Bi3Sb5O4S8 (space group Imm2, no. 44); HSE12 (remark: doubtful: it includes the strain energy of another functional's geometry); energy of mixing from Bi2OS2 and Sb2OS2 in the P4/nmm structure: -14.02 meV/atom